Computed values

Task: estimate the r2SCAN+rVV10 result for monoclinic AlWO4 (aluminum tungsten oxide) in C2/m.
Answer: energy above competing phases -28 meV/atom

Task: estimate the r2SCAN+rVV10 result for triclinic AlS2CN in P-1.
Answer: energy above competing phases 178 meV/atom